compound & system & method & remark & result \\
\hline
freestanding ZrO2 membrane with (011) faces and 8 cation layers, derived from the polar oIII polymorph (Pca2_1) & uncapped clean surfaces, c-axis polar, sides named for the polarization inherited from the bulk on cutting & r2SCAN+rVV10 & not checked against measurements; the film left that phase as it relaxed, and what it became depends on the search & effective coordination number in cation layer 1, counted from the positively polarized surface 5.6; effective coordination number in cation layer 2, counted from the positively polarized surface 6.5; effective coordination number in cation layer 3, counted from the positively polarized surface 6.3; effective coordination number in cation layer 4, counted from the positively polarized surface 6.4; effective coordination number in cation layer 5, counted from the positively polarized surface 6.4; effective coordination number in cation layer 6, counted from the positively polarized surface 6.3 \\
freestanding (001)-oriented antipolar Pbca HfO2 thin film with a thickness of 8 cation layers & Miller indices referred to a 10.0 × 5.2 × 5.0 Å cell, clean surface & r2SCAN+rVV10 & not checked against measurements & ECN of cation layer 1 from each surface, averaged over the two sides 5.6; ECN of cation layer 2 from each surface, averaged over the two sides 6.7; ECN of cation layer 3 from each surface, averaged over the two sides 6.8; ECN of cation layer 4 from each surface, averaged over the two sides 6.9 \\
a free-standing (111) film of 2 cation layers cut from polar orthorhombic (Pca21) Hf0.5Zr0.5O2 & polar axis c, Hf and Zr in alternate planes, with 4 H2O taken up on each face and 1 × (H⁺ taken off on the positive face and H⁺ added on the negative face) per 45 Å² cell & r2SCAN+rVV10 & not checked against measurements & effective coordination number in cation layer 1, counted from the positively polarized surface 6.8; effective coordination number in cation layer 2, counted from the positively polarized surface 6.6 \\
substrate-free (-201) film of beta-Ga2O3 (C2/m) made up of 6 cationic layers & indexed on a 12.2 × 3.0 × 5.8 Å cell, 2×1 cell, with 1 × (3 O replaced by 2 N) on each face per 45 Å² cell & r2SCAN+rVV10 & not checked against measurements & ECN of cation layer 1 from each surface, averaged over the two sides 4.3; ECN of cation layer 2 from each surface, averaged over the two sides 4.2; ECN of cation layer 3 from each surface, averaged over the two sides 4.9 \\